Computed values

r2SCAN+rVV10//rev-vdW-DF2 run on the reaction SiClOC(CH3)(CHC(CH3)(O))* → SiOC(CH3)(CHC(CH3)(O))* + Cl* on Co/Si-terminated CoSi2(110) (remark: not checked against measurements) finished: surface reaction energy ΔE, each adsorbate in its own cell = 0.29 eV
dielectric-dependent range-separated hybrid r2SCAN run on complex of Sn_Mo and a nearby H adatom in unsupported monolayer 2H-MoS2 (remark: such values missed their lab check) finished: charge-state transition level (0/+) referenced to the VBM = 0.71 eV, charge-state transition level (0/+) under the CBM = 2.05 eV, absolute (+1/0) transition level (vacuum level = 0) = -5.95 eV, charge-state transition level (-/0) referenced to the VBM = 1.50 eV, charge-state transition level (-/0) under the CBM = 1.25 eV, absolute (0/-1) transition level (vacuum level = 0) = -5.16 eV
HSE06 run on A-La2O3, oxygen-silicon pair (O(i)–Si(La)), charge 0, spin 1/2, about C1 symmetry, nucleus: La with 7 O at 2.35 to 2.74 Å, 2.64 Å from the atom with the most spin, mean of 2 alike (remark: this charge is never the stable one) finished: Voronoi atomic spin population ρ = -0.003 electrons, Nd↑ − Nd↓ in the atom's PAW sphere = -0.002 electrons
optB88-vdW//rev-vdW-DF2 run on reaction AlH3(N(CH3)3)* → AlH2(N(CH3)3)* + H* on Al-terminated Al3Ta(110) precovered with 7.2 Cl per nm², 1.4 nm² cell (remark: the same calculation in rev-vdW-DF2 missed its lab check on clean surfaces' barriers; the layer has a lower arrangement that the search missed; the surface itself rearranges; may include a further rebuilding of the surface; the clean surface's value is doubtful) finished: ETS(covered) − ETS(clean), both relative to the gas phase = -0.13 eV
r²SCAN run on Re solute at the Ru(0001)∥bcc-Ta(110) CSL interface, substituting on the most compressed Ru site, one solute atom per 0.76 nm², matched at 6:5 surface cells, rotated by 19.5°, Ta strained by 0.2% and -1.8% (remark: not checked against measurements; an idealized interface, with no sites tried inside the Ta) finished: solute segregation energy, referenced to a substitutional site in bulk Ru (negative values favour segregation) = 0.02 eV
HSE06 run on 4H-SiC, titanium-chlorine pair (Ti(Si)–Cl(C)), 4H polytype, charge +2, spin 1/2, on the quasi-cubic site of C and the quasi-cubic site of Si, about Cs symmetry finished: integrated spin density summed over all C sites = 0.11 electrons, integrated spin density summed over all Cl sites = 0.03 electrons, integrated spin density summed over all Si sites = 0.10 electrons, integrated spin density summed over all Ti sites = 0.75 electrons
r²SCAN run on W2N (I41/amd), interstitial Ni finished: net Bader charge of nickel = -0.88 e, Ni magnetic moment = 0 μB, relaxation volume = 15.3 Å^3, minimum Ni-W distance = 2.21 Å
r2SCAN+rVV10 run on (001)-oriented polar orthorhombic HfO2 film (space group Pca2_1) between two short-circuited IrAl(110) electrodes, 8 cation planes thick, CsCl-type IrAl strained to fit the film, abrupt single-domain model, polarization counted from cubic fluorite (remark: not checked against measurements; sensitive to the k-mesh) finished: out-of-plane electric field Ez inside the film (negative if antiparallel to P) = 1.5 MV/cm
optB86b-vdW on r2SCAN geometries run on NbAl3 (I4/mmm), vacancy-mediated magnesium diffusion, on Al's site, paired with a vacancy of Al (remark: the same calculation in r2SCAN missed its lab check) finished: activation energy for diffusion with a frozen-in vacancy concentration = 0.98 eV
RPBE//rev-vdW-DF2 run on reaction Ir(EtCp)(CO)2* + O* → Ir(cyclo[C(CHCH3)CHCHCHCH])(CO)2* + OH* on Ir(111) precovered with 7.4 O per nm², 1.61 nm² cell (remark: the clean surface's cell may differ in width) finished: ETS(covered) − ETS(clean), both relative to the gas phase = 2.83 eV
HSE06 on r2SCAN geometries run on amorphous In-Ga-Zn oxide (In:Ga:Zn = 1:4:1), Ga atom (bonded to 5 O at 1.86 to 2.00 Å), defect-free, quenched sample 3 (remark: such values missed their lab check; a learned potential made the glass) finished: nuclear quadrupole coupling constant C_Q of ⁷¹Ga = 11.1 MHz
r2SCAN+rVV10 run on hydroxylated α-Al2O3(0001), with 15.3 bridging OH per nm², band of the O-H stretch of hydrogen-bonded OH bonded to two Al and Hf (the higher in wavenumber of 2 such; one mode per cell) at the reacting site after the step O-H* + Hf(OMe)4 → O-Hf(OMe)3* + MeOH, 1.4 nm² cell (remark: such values missed their lab check in r2SCAN+rVV10; the product may have lower forms) finished: harm. freq. = 3710 1/cm, harmonic frequency of the deuterated isotopologue (D replacing H) = 2697 1/cm
HSE06-D3(BJ)//r2SCAN+rVV10 with a CCSD(T) cluster correction run on α-cristobalite SiO2(101) with 4.9 single silanols per nm², reaction O-BH2* + NH3 → O-BH(NH2)* + H2 (co-reactant's ligand exchange; following O-H* + BH3 → O-BH2* + H2; the grafted B is bonded to one O of the surface), 1.63 nm² cell (remark: not checked against measurements) finished: reactant Ead (negative for exothermic adsorption) = -1.26 eV, energy of the separated products relative to the separated reactants = -1.24 eV, E(adsorbed products before desorption) − E(separated reactants) = -1.28 eV, volatile by-product desorption energy = 0.04 eV
transition-state theory on PBEsol with r2SCAN+rVV10's prefactor run on one Cu adatom on strained Au(111) (εxx = εyy = +1.5%) (remark: not checked against measurements) finished: adatom hop rate per path along the easy diffusion direction at 25 °C = 1.7e+10 s⁻¹, adatom hop rate per path along the easy diffusion direction at 100 °C = 4.8e+10 s⁻¹
TASK run on near-interface V_Si at the polar faces of 4H-SiC under nitrided SiO2, 1.3 Å into the 4H-SiC from interface 2, the C face, (000-1), of 4H-SiC against nitrided SiO2, at a site bonded to 2 C + 2 N (remark: one site in one model; includes a wider rearrangement of the stack; the same calculation in HSE06 missed its lab check) finished: spacing of the (q/q−1) and (q+1/q) charge transition levels, U_eff = ε(q/q−1) − ε(q+1/q), at q = -1 = 0.85 eV, spacing of the (q/q−1) and (q+1/q) charge transition levels, U_eff = ε(q/q−1) − ε(q+1/q), at q = -2 = 0.10 eV, spacing of the (q/q−1) and (q+1/q) charge transition levels, U_eff = ε(q/q−1) − ε(q+1/q), at q = -3 = 1.11 eV
r2SCAN on HSE06 geometries run on monoclinic HfO2 (P21/c), copper-strontium pair (Cu(i)–Sr(Hf)), charge 0, spin 1/2, about C1 symmetry, nucleus: O with 1 Cu at 1.92 Å and 3 Hf at 2.13 to 2.20 Å, 1.92 Å from the atom with the most spin (remark: in a test radical the isotropic part was over 25% off the all-electron value) finished: ¹⁷O isotropic hyperfine coupling constant = -38.1 MHz, anisotropic part b of the ¹⁷O hyperfine interaction (A∥ = a_iso + 2b) = -19.0 MHz
LDA run on rutile TiO2 with 2 Ti replaced by Mg and 2 oxygen vacancies in a supercell of 8 formula units, lowest arrangement found, stress-free, space group P1, the ideal rutile cell's axes a ≤ b (remark: the same calculation in r2SCAN+rVV10 missed its lab check; the rutile cell is probably only metastable; undoped rutile TiO2 comes out much too soft) finished: soft-mode dielectric strength normalised to the sum over all polar phonons (E ∥ c) = 0.18
HSE06 run on near-interface V_In in a pseudomorphic In0.5Ga0.5As/InP(001) heterostructure, 5.1 Å into the In0.5Ga0.5As from interface 1, at a site bonded to 4 As (remark: one site in one model; one charge is only metastable; the defect moves or rebonds away from this site; not converged with the cell's size; this method missed its lab check) finished: (+1/0) charge transition level above the VBM of InP = 1.28 eV, Ec − E(+1/0), InP = 0.04 eV
PBEsol ΔSCF on r2SCAN geometries run on Si2N2O (Cmc21), copper replacing silicon (Cu(Si)), charge -3, atom: N with 2 Si at 1.62 to 1.63 Å and 1 Cu at 1.95 Å, 2.0 Å from the defect (remark: such values missed their lab check) finished: EB(N 1s) − EB(N 1s, perfect crystal) = -3.70 eV
r2SCAN+rVV10//rev-vdW-DF2 run on the reaction (CH3)3CNH2* → CH3C(CH2)(CH3)NH2* + H* on Rh(111) precovered with 1.9 (Cp) per nm², 1.57 nm² cell (remark: the same calculation in rev-vdW-DF2 missed its lab check on clean surfaces' barriers; any barrier to entering the layer is left out; the slab's lower magnetic state isn't used) finished: transition-state energy relative to the gas-phase reactant = -0.70 eV
r2SCAN ΔSCF run on B4 ZnO, gallium-copper pair (Ga(Zn)–Cu(Zn)), charge 0, atom: O with 1 Ga at 1.88 Å and 3 Zn at 2.01 to 2.03 Å, 1.9 Å from the defect (remark: such values missed their lab check) finished: EB(O 1s) − EB(O 1s, perfect crystal) = 0.62 eV, initial-state component of the oxygen 1s XPS chemical shift, referenced to the defect-free host = 0.58 eV, ΔEB(O 1s) due to final-state effects (vs. the pristine host) = 0.04 eV
r²SCAN run on VAl3 (I4/mmm), D022 structure, in shear on (001) along [010], other stresses relaxed finished: frequency of the softest non-translational phonon mode in a small supercell under 14% shear strain (negative values denote imaginary modes) = 3.39 THz, frequency of the softest non-translational phonon mode in a small supercell under 21% shear strain (negative values denote imaginary modes) = 0.41 THz
TASK on r2SCAN geometries run on P63mc phase of AlN incorporating 3.0×10²¹ S atoms per cm³ in place of 6.25% of its N atoms, periodic array of neutral dopants, at the undoped r2SCAN lattice, no spin-orbit coupling (remark: not checked against measurements) finished: change in VBM energy due to doping, with the host atom cores as reference = -0.060 eV, fraction of spectral weight preserved at the valence band edge = 96 %, S share of the VB edge = 6.4 %, exchange splitting of the valence band maximum (minority minus majority spin) = 0.031 eV
HSE06 run on alpha-quartz GeO2 (P3121), hafnium-fluorine pair (Hf(Ge)–F(O)), charge 0, spin 1/2, about C1 symmetry, nucleus: Ge with 3 O at 1.75 to 1.77 Å, with the most spin (remark: this charge is never the stable one; the isotropic part lacks core polarization) finished: isotropic ⁷³Ge hyperfine constant = -538 MHz, ⁷³Ge anisotropic hf coupling A_aniso (A∥ = A_iso + 2A_aniso) = -19.1 MHz
PBEsol on HSE06 geometries run on alpha-GaN, manganese-calcium pair (Mn(Ga)–Ca(Ga)), charge -1, spin 2, about Cs symmetry, nucleus: Ca with 4 N at 2.22 to 2.26 Å, part of the defect, 3.15 Å from the atom with the most spin (remark: the isotropic part lacks core polarization) finished: isotropic hyperfine coupling constant a_iso of ⁴³Ca = -0.24 MHz, anisotropic ⁴³Ca hyperfine constant b (A∥ = a + 2b) = -0.15 MHz
HISS run on 2 F added to a regular As-As bond near the interface of Al2O3 on the As-terminated (001) face of In0.5Ga0.5As, 1.2 Å into the In0.5Ga0.5As from interface 2, the lower As-terminated (001) face of In0.5Ga0.5As against Al2O3 (remark: one site in one model; a lower state of another sort isn't counted; includes a wider rearrangement of the stack; not checked against measurements) finished: energy released on binding 2 free F atoms at constant charge 0 = 9.14 eV, binding energy relative to 2 atomic F (positive if bound), EF = 0 at the In0.5Ga0.5As VBM = 9.14 eV
r2SCAN+rVV10 run on vacuum-separated Hf0.5Zr0.5O2 (001) slab containing 6 cation layers and constructed from the monoclinic structure (space group P21/c), Hf and Zr in alternate planes, 2×1 cell, bare, doped with 1 Ta for Hf and 1 N for O per 53 Å² cell, dopants in the middle layers (remark: not checked against measurements; the k-mesh can miss a band edge) finished: IE on the side of the slab with the higher vacuum level before doping = 8.02 eV, ionisation energy at the face with the lower vacuum level before doping = 7.33 eV, electron affinity at the face with the higher vacuum level before doping = 3.99 eV, EA, face with the lower undoped vacuum level = 3.30 eV, computed bandgap energy (counting any surface states) = 4.03 eV
HSE06 on r2SCAN+rVV10 geometries run on wurtzite GaN with Li on 4.17% of the cation sites and Ta on 4.17% of the cation sites, stress-free, one quasi-random Ga44Li2Ta2N48 cell (remark: this method missed its lab check) finished: computed bandgap energy (counting any defect levels) = 3.02 eV
r2SCAN+rVV10 with HSE06 band edges run on GaAlSb2 (P-4m2), silver replacing gallium (Ag(Ga)), an ordered alloy, in the growth that favours it most, with chemical potentials relative to the elements of 0 eV for Ag and -0.41 eV for Ga (remark: not checked against measurements) finished: E_form at the VBM (q = 0) = 1.88 eV, E_form at the VBM (q = -1) = 2.01 eV, E_form at the VBM (q = -2) = 2.45 eV, ΔHf (EF = E_VBM + Eg/2) = 1.36 eV
r2SCAN+rVV10 run on InGaZnO4 in the amorphous state, reaction Ga-O + HCl → Ga-Cl + H-O of one molecule with one Ga-O bond, at one 1.92 Å bond picked as typical, with the attacked Ga bonded to 5 O, and the leaving O to 1 Ga, 2 Zn and 1 In at angles of 102°, 105° and 109° to the bond, in the product (remark: a learned potential made the glass; other bonds change too; the molecule falls apart with no barrier; the attacked bond doesn't fully break) finished: d(Ga–O) between the attacked and leaving atoms = 2.06 Å, distance from the molecule-derived Cl to the attacked Ga site = 2.24 Å, d(Cl_molecule–H_transferred) = 2.33 Å, distance of the transferred hydrogen atom from the leaving oxygen atom = 0.99 Å
r2SCAN+rVV10 with PBEsol's Born charges and ε∞ run on perovskite BaZrO3 with 1 Ba replaced by La and 1 O by N in a supercell of 8 formula units, lowest arrangement found, stress-free, space group C2, pseudocubic axes a ≤ b ≤ c, single domain at 0 K and fixed strain (remark: not checked against measurements; functionals disagree on whether it's polar) finished: εr along a between E = −1 and +1 MV/cm = 58.6, ΔPa at E = 1 MV/cm (stiffer polarity) = 4.96 μC/cm², stored energy density ∫E dP from 0 to 1 MV/cm along a, in the stiffer sense = 2.36 J/cm³, electric-field-induced polarisation at 1 MV/cm along the softer of the ±a directions = 5.24 μC/cm², energy storage density at 1 MV/cm along the a axis, in the softer sense = 2.55 J/cm³
DD-RSH-CAM run on Al4Sb3As (P-43m), rhodium replacing aluminum (Rh(Al)), an ordered alloy (remark: a lower state may be missing) finished: highest stable charge state = 1 e